Computed values

Au2MnSn (P4/mmm) by r2SCAN => formation energy -0.15 eV per atom